rearranged form of bare β-Si3N4(0001), recoil ejection of N from the surface, kick 25° from the outward normal at a random open azimuth to the N atom, which has 2 N-Si bonds to the surface and is outermost, 1.50 nm² cell at 0 K, one trajectory after a recoil of 9.981 eV by r2SCAN molecular dynamics -> sphere-integrated magnetic moment on the N after 5.5 fs 0.00 μ_B, sphere-integrated magnetic moment on the N after 10.93 fs 0.00 μ_B, sphere-integrated magnetic moment on the N after 19.22 fs 1.30 μ_B, sphere-integrated magnetic moment on the N after 32.82 fs 1.65 μ_B, sphere-integrated magnetic moment on the N after 53.47 fs 1.84 μ_B
bare AlN(10-10), recoil ejection of N from the surface, kick 50° from the outward normal at a random open azimuth to the N atom, which has 3 N-Al bonds to the surface and is outermost, 0.93 nm² cell at 0 K, one trajectory after a recoil of 10.58 eV by r2SCAN molecular dynamics -> sphere-integrated magnetic moment on the N after 7.17 fs 0.00 μ_B, sphere-integrated magnetic moment on the N after 14.41 fs 0.20 μ_B, sphere-integrated magnetic moment on the N after 24.37 fs 1.31 μ_B, sphere-integrated magnetic moment on the N after 34.81 fs 1.53 μ_B, sphere-integrated magnetic moment on the N after 49.42 fs 1.70 μ_B, sphere-integrated magnetic moment on the N after 66.58 fs 1.78 μ_B